DFT results

formula & symmetry & case & functional & remark & substitution energy [eV] \\
\hline
Al$_5$Rh$_2$ & P6$_3$/mmc & Mg replacing Al (MgAl) (next to 8 Al and 4 Rh), 1 out of 20 & OFR2 & doubtful: it includes the strain energy of another functional's geometry & 0.5 \\
BiScCa$_2$O$_6$ & P2$_1$/c & Sb replacing Bi (SbBi), 1 out of 4 & HSE06 & doubtful: it includes the strain energy of another functional's geometry & -2.9 \\
Sb$_4$Te$_3$ & R$\bar{3}$m & S replacing Te (STe) (3-fold site), 1 out of 12 & PBEsol & - & 0.0 \\
Hg$_2$As$_3$Br & C2/c & Al replacing Hg (AlHg), 1 out of 12 & HSE06 & doubtful: it includes the strain energy of another functional's geometry & -0.3 \\
Co$_3$Y$_2$Ge & R$\bar{3}$m & Sc replacing Y (ScY), 1 out of 8 & r²SCAN & - & -0.4 \\
CdHgSSe & Pm & Zn substituting for Cd (site 1 of 2), 1 in 8 & PBEsol & doubtful: it includes the strain energy of another functional's geometry & -0.2 \\
CdZnO2 & R3m & Cl substituting for O (next to 3 Cd and 1 Zn), 1 in 16 & MACE-MPA-0 (machine-learned potential) & - & 1.2 \\
CaSeO3 & P21/c & Sb substituting for Se, 1 in 8 & r²SCAN & doubtful: two programs disagree under PBEsol & 0.4 \\
VSrO$_2$H & P4/mmm & Ni replacing vanadium (Ni$_\text{V}$), 1 out of 8 & r2SCAN-L & doubtful: it includes the strain energy of another functional's geometry & 2.3 \\
InCuLa & P31m & Sn replacing In (SnIn), 1 out of 9 & r2SCAN+SOC & doubtful: it includes the strain energy of another functional's geometry & -0.2 \\
Ag6Cu & I4/mmm & Au substituting for Ag (site 1 of 3), 1 in 30 & PBEsol & - & -0.2 \\
BiMoF$_6$ & R$\bar{3}$ & Pb replacing Bi (PbBi), 1 out of 4 & HSE06 & doubtful: it includes the strain energy of another functional's geometry & 0.3 \\
BiTeO4 & P1 & Sb substituting for Te (3-fold site), 1 in 8 & PET-OMat-S (machine-learned potential) & - & -0.1 \\
Ga7Te10 & R32 & Na substituting for Ga (site 1 of 3), 1 in 14 & PBEsol & - & 0.2 \\
Sb$_3$AsS$_6$ & - & Te replacing S (TeS) (site 4 of 6) in a sheet, 1 out of 18 & LDA & doubtful: it includes the strain energy of another functional's geometry & 0.9 \\
Rb$_3$OI & Pm$\bar{3}$m & S replacing I (SI), 1 out of 8 & r²SCAN & - & 1.1 \\
orthorhombic LaTiO3 & Pnma & Bi substituting for Ti, 1 in 8 & LDA & doubtful: it includes the strain energy of another functional's geometry & 8.2 \\
delafossite AgAlO2 & R-3m & Co substituting for Ag, 1 in 7 & r²SCAN & doubtful & 0.4 \\
mohite (SnCu$_2$S$_3$) & - & I replacing S (IS) (site 3 of 3), 1 out of 18 & r²SCAN & - & 1.0 \\
Al$_3$NP$_2$ & Imm2 & Zn replacing Al (ZnAl) (next to 2 N), 1 out of 27 & r²SCAN & - & 1.5 \\
L12 TiPd3 & Pm-3m & Ni substituting for Ti, 1 in 8 & r²SCAN & - & 2.2 \\
VPt3 & Pm-3m & Hf substituting for V, 1 in 8 & optB88-vdW & doubtful: it includes the strain energy of another functional's geometry & -2.4 \\
FeTaAs & Pnma & vanadium replacing Ta, 1 out of 8 & r²SCAN & - & 0.1 \\
Pt$_{10}$Na$_3$Si$_5$ & R32 & Ag replacing Pt (AgPt) (site 1 of 3), 1 out of 20 & HSE06 & - & 0.6 \\
Hf4Co7Ge6 & Im-3m & La substituting for Hf, 1 in 8 & r2SCAN+rVV10 & - & 1.5 \\
SnZrHf$_2$Se$_8$ & P3m1 & Sb replacing Se (SbSe) (site 2 of 8), 1 out of 24 & rev-vdW-DF2 & doubtful: it includes the strain energy of another functional's geometry & 2.3 \\
HfZrSn2S8 & C2/m & Cl substituting for S (next to 1 Hf, 1 Sn and 1 Zr), 1 in 32 & PBEsol & - & -1.3 \\
Sn$_3$ZrSSe$_7$ & P1 & N replacing Se (NSe) (site 1 of 7), 1 out of 14 & rVV10 & - & 1.3 \\
IrSn2 & Fm-3m & Li substituting for Sn, 1 in 16 & TPSS & doubtful: it includes the strain energy of another functional's geometry & 0.3 \\
Ni$_4$Pt$_4$Fe$_5$ & P$\bar{1}$ & Ga replacing Fe (GaFe) (next to 4 Fe, 3 Ni and 5 Pt), 1 out of 10 & HSE06 & doubtful: it includes the strain energy of another functional's geometry & -0.7 \\
Al$_7$In$_6$ & R$\bar{3}$m & Pb replacing In (PbIn) (16-fold site), 1 out of 24 & r²SCAN & doubtful: the reference from which the result counts may be unsound & 0.1 \\
Mg$_6$SrGe$_2$ & P4/mmm & Zn replacing Ge (ZnGe), 1 out of 8 & PBEsol & doubtful & 0.6 \\